DFT results

formula & symmetry & case & functional & remark & calculated smallest direct gap [eV] \\
\hline
MgSnO$_{3}$ & R32 & - & DFT (PBEsol) & - & 2.388 \\
K$_{2}$S$_{3}$ & Cmc2$_{1}$ & -3% biaxial strain in the (001) plane & HSE06@PBE & - & 2.297 \\
GaAl$_{2}$P$_{3}$ & P3m1 & on the lattice of GaAl2As3 & HSE06@PBE & - & 2.239 \\
HfSiO$_{4}$ & C2 & on the lattice of TiSiO4 & HSE03 & - & 6.095 \\
HP3-SiS$_{2}$ & - & +1.6% biaxial strain in the (001) plane & GW (G₀W₀@PBE) & - & 4.827 \\
In$_{2}$PAs & P3m1 & - & PBE+D3(BJ) & doubtful: the gap is so narrow that the bands may be crossed or inverted & 0.117 \\
SnSi$_{4}$C$_{5}$ & P3m1 & +4.5% uniaxial strain along [11-20] & GW (G₀W₀@PBE) & - & 3.322 \\
Al3As2Sb & P3m1 & +0.5% biaxial strain in the (0001) plane & PBE0@PBE & - & 1.679 \\